We ran HSE06 on Rb6AsP (#187) and found that its calculated smallest direct band-gap energy E_g,dir is 0.62 eV and its calculated SOC-corrected band gap is 0.44 eV. When C10H10BrClN2OS (#2) is calculated with HSE06, the calculated smallest direct band-gap energy E_g,dir is 3.36 eV and the calculated SOC-corrected band gap is 3.30 eV.